Simulation summary

DFT-r2SCAN predicts that AgTa3O8 [P2_1/c] has an electron effective mass at 6° from the c axis of 2.1 mₑ, an effective mass of electrons along the crystallographic b axis of 4.6 mₑ and an electron eff. mass (6° off the (100) normal) of 6.8 mₑ.
r²SCAN+U gives RbUBr4 [C2/c] an electron effective mass along the c axis of 0.079 mₑ.
DFT-r2SCAN predicts that LuScN2 [R-3m] has an effective mass of conduction electrons within the a–b plane of 0.21 mₑ and an electron effective mass along the c axis of 0.20 mₑ.
r²SCAN+rVV10 predicts that C2H10MgN8O4 [P2_1/c] has an electron effective mass along the c axis of 2.7 mₑ and an effective mass of electrons along the crystallographic b axis of 14 mₑ.
r²SCAN+rVV10 gives MnSb4Se7 [Cm] an effective mass of electrons along the crystallographic b axis of 0.13 mₑ, a me* along a of 0.17 mₑ and an effective electron mass along c* of 14 mₑ.
DFT-r2SCAN gives LiBaLuS3 [Cmcm] a me* along a of 0.30 mₑ, an effective mass of electrons along the crystallographic b axis of 0.58 mₑ and an electron effective mass along the c axis of 0.81 mₑ.
r²SCAN+rVV10 predicts that Tl3La2HoTe6 [C2/m] has an effective mass mn* for electrons 3° away from the a axis of 0.50 mₑ, an effective mass of electrons along the crystallographic b axis of 0.90 mₑ and an electron effective mass at 3° from c* of 2.1 mₑ.
DFT-r2SCAN predicts that K3BS3O12 [Ibca] has a me* along a of 0.59 mₑ, an effective mass of electrons along the crystallographic b axis of 0.62 mₑ and an electron effective mass along the c axis of 0.65 mₑ.
r²SCAN+rVV10 gives KTl2TmCl6 [R-3] an effective mass of conduction electrons within the a–b plane of 1.1 mₑ and an electron effective mass along the c axis of 0.55 mₑ.
r²SCAN+rVV10 gives C12H4Cl4S4 [P2_1/c] an electron eff. mass (7° off the (100) normal) of 14 mₑ, an effective mass of electrons along the crystallographic b axis of 32 mₑ and an electron effective mass at 7° from the c axis of 42 mₑ.
r²SCAN+U predicts that MnVF6 [P-1] has an effective mass mn* for electrons 15° away from the a axis of 5.7 mₑ and an electron mass 14° off the [01−1] direction of 15 mₑ.
r²SCAN+U predicts that BaSr7Mn2Ti6O24 [Amm2] has a me* along a of 0.22 mₑ, an effective mass of electrons along the crystallographic b axis of 2.8 mₑ and an electron effective mass along the c axis of 2.8 mₑ.
r²SCAN+rVV10 gives ZnTc2O8 [P-3m1] an effective mass of conduction electrons within the a–b plane of 5.2 mₑ and an electron effective mass along the c axis of 3.9 mₑ.
DFT-r2SCAN gives GdGeSbO6 [P312] an effective mass of conduction electrons within the a–b plane of 0.39 mₑ and an electron effective mass along the c axis of 0.47 mₑ.
DFT-r2SCAN gives zircon-type terbium vanadate an effective mass of conduction electrons within the a–b plane of 1.4 mₑ and an electron effective mass along the c axis of 0.99 mₑ.
DFT-r2SCAN predicts that NaNpWO4(SO4) [C2] has an electron eff. mass (11° off the (100) normal) of 3.9 mₑ, an effective mass of electrons along the crystallographic b axis of 5.0 mₑ and an electron effective mass at 11° from the c axis of 14 mₑ.
DFT-r2SCAN predicts that Sr2AcSbO6 [P2_1/c] has an effective mass of electrons along the crystallographic b axis of 0.40 mₑ, an effective mass mn* for electrons 2° away from the a axis of 0.41 mₑ and an electron effective mass at 2° from c* of 0.42 mₑ.
r²SCAN+rVV10 predicts that Rb2TcOCl5 [I4mm] has an effective mass of conduction electrons within the a–b plane of 6.2 mₑ and an electron effective mass along the c axis of 3.5 mₑ.
DFT-r2SCAN gives Bi3TaO7 [C222_1] a me* along a of 0.58 mₑ, an effective mass of electrons along the crystallographic b axis of 0.67 mₑ and an electron effective mass along the c axis of 1.0 mₑ.
r²SCAN+U predicts that MgFeF6 [P-1] has an effective mass of electrons in the [10−1] direction of 5.4 mₑ and a conduction-band effective mass at 6° to the b direction of 15 mₑ.
r²SCAN+U predicts that Ba2CuMn2F14 [C2/c] has an effective mass of electrons along the crystallographic b axis of 3.1 mₑ, an electron effective mass at 3° from c* of 29 mₑ and an effective mass mn* for electrons 3° away from the a axis of 42 mₑ.
r²SCAN+rVV10 gives TiS3 [Cmcm] an electron effective mass along the c axis of 0.42 mₑ, a me* along a of 1.6 mₑ and an effective mass of electrons along the crystallographic b axis of 2.6 mₑ.
r²SCAN+rVV10 gives Na3BaSr2Sb2As [Amm2] a me* along a of 0.20 mₑ, an electron effective mass along the c axis of 0.69 mₑ and an effective mass of electrons along the crystallographic b axis of 0.87 mₑ.
DFT-r2SCAN predicts that NaMg4As3 [R-3m] has an effective mass of conduction electrons within the a–b plane of 0.20 mₑ and an electron effective mass along the c axis of 0.51 mₑ.
DFT-r2SCAN gives Nb3O7F [Cmmm] an electron effective mass along the c axis of 0.26 mₑ, a me* along a of 0.92 mₑ and an effective mass of electrons along the crystallographic b axis of 1.1 mₑ.
DFT-r2SCAN predicts that AgMgF3 [R-3] has an effective mass of conduction electrons within the a–b plane of 0.61 mₑ and an electron effective mass along the c axis of 0.54 mₑ.
r²SCAN+rVV10 gives RbAg2BiCl6 [R3] an effective mass of conduction electrons within the a–b plane of 0.96 mₑ and an electron effective mass along the c axis of 7.8 mₑ.
DFT-r2SCAN predicts that Fr4CaMg3F12 [R-3m] has an effective mass of conduction electrons within the a–b plane of 0.41 mₑ and an electron effective mass along the c axis of 0.37 mₑ.
r²SCAN+rVV10 gives Ca2GeSe4 [Ama2] an electron effective mass along the c axis of 0.39 mₑ, a me* along a of 0.46 mₑ and an effective mass of electrons along the crystallographic b axis of 0.55 mₑ.
DFT-r2SCAN predicts that CaScPuO6 [P-31c] has an effective mass of conduction electrons within the a–b plane of 17 mₑ and an electron effective mass along the c axis of 30 mₑ.
r²SCAN+U predicts that Li4ScUO6 [C2] has an effective mass of electrons along the crystallographic b axis of 6.6 mₑ and an effective mass mn* for electrons 9° away from the a axis of 16 mₑ.
DFT-r2SCAN gives CeSc2WO8 [Cmmm] an electron effective mass along the c axis of 49 mₑ and an effective mass of electrons along the crystallographic b axis of 49 mₑ.